the reaction CHCHC* → C2H2* + C* on Ni/Si-terminated NiSi(111) by rev-vdW-DF2 (remark: not checked against measurements; the surface itself rearranges) -> surface reaction energy ΔE, each adsorbate in its own cell 0.27 eV
a-SiO$_2$ with an OH site density of 4.1 sites/nm², reaction Ru(tmm)(CO)3 → Ru(tmm)(CO)2* + CO (Ru(tmm)(CO)3 = tricarbonyl(trimethylenemethane)ruthenium) at a full inhibitor layer of methanesulfonic acid (bound by MeSO3H + OH* → CH3SO3* + H2O; 3.4 per nm²), surface cell area 1.45 nm², p = 10 Pa by transition-state theory on optB88-vdW//r²SCAN+rVV10 (remark: not checked against measurements; from a constrained structure, not a true saddle; one patch of a glass that a learned potential made; the constraint may raise the top; the slab has a lower form; with estimated vibrations) -> log10 of the surface reaction rate constant relative to the adsorbed state, k in s⁻¹, T = 250 °C -18.6
beta-Si$_3$N$_4$(0001) initially bearing 6.0 × 10¹⁴ F/cm² and 6.0 × 10¹⁴ NH/cm², with one N replaced by 3 F at each of 1.3 × 10¹⁴ sites/cm², in-plane supercell area: 1.50 nm2 by r²SCAN+rVV10 (remark: a rebuilt layer, which a real surface needn't reach) -> mean Bader charge before modification of surface Si bonded to 1 F of the added atoms 3.25 e, final-state mean Bader charge of surface silicon bonded to 1 added F 3.29 e, avg. Si-N back bond length, surface before modification, intact bonds, surface Si with 1 added F 1.719 angstrom, d$_{bb}$(Si–N), mean over intact back bonds, after modification, surface Si bonded to 1 added F 1.707 angstrom
the gas-phase reaction Cu(hfac)(CNMe) → Cu(hfac) + CNMe, CNMe: methyl isocyanide, hfac: hexafluoroacetylacetonato by ωB97M-V//PBE0-D3(BJ) (remark: this method missed its lab check) -> reaction enthalpy for bond cleavage at 298 K 176.7 kJ mol⁻¹, ΔG$_{rxn}$ at 298 K and 1 bar 138 kJ mol⁻¹, ΔG$_{rxn}$ at 500 K and 1 bar 109 kJ mol⁻¹, ΔG$_{rxn}$ at 700 K and 1 bar 81 kJ mol⁻¹
gaseous CrBr by PBE0-D3(BJ) -> Cr-Br bond distance, center to ligand 2.339 angstrom, q$_{IAO}$ of the central Cr 0.58 e, QTAIM atomic charge q(Cr) at the central atom 0.66 e
B-Ta2O5 (C2/c), Sc on Ta's site, with the pure elements as reservoirs by rev-vdW-DF2 with HSE06 band edges (remark: not checked against measurements) -> formation energy for E$_F$ in the middle of the band gap 0.83 eV, most stable charge state with the Fermi level at midgap -2 e
sublimation Cu4(C3H5O2)4(s) → Cu4(C3H5O2)4(g) (C3H5O2 has SMILES CCC(=O)[O-]), molecular solid with P$\bar{1}$ symmetry, 2-formula-unit primitive cell, idealized ordered version of a disordered crystal by PBE0-D4//rev-vdW-DF2 (remark: the same calculation in rev-vdW-DF2 missed its lab check on differences between like compounds; the crystal's bond lengths may be wrong, to judge by measurements) -> electronic sublimation energy (no vibrational corrections) 185.2 kJ mol⁻¹, latent heat of sublimation at 298 K, estimated by subtracting 2RT from the static energy 180.3 kJ mol⁻¹, dispersion component (D4) of the static energy of sublimation 194.7 kJ mol⁻¹
ZnGaInO$_4$ (P2/m, monoclinic), Fe interstitial migration, with its cations ordered, path: the lowest for long-range travel along one line, charge +3 by r2SCAN (remark: the supercell may bias an open shell's anisotropy; not checked against measurements) -> energy barrier to migration with the cell volume changed hydrostatically by -1.5% 1.189 eV, energy barrier to migration with the cell volume changed hydrostatically by +1.5% 1.181 eV, hopping barrier for (001) biaxial strain of +2% 1.100 eV, E$_m$ under [100] uniaxial stress at -1% strain 1.235 eV, E$_m$ under [100] uniaxial stress at +1% strain 1.144 eV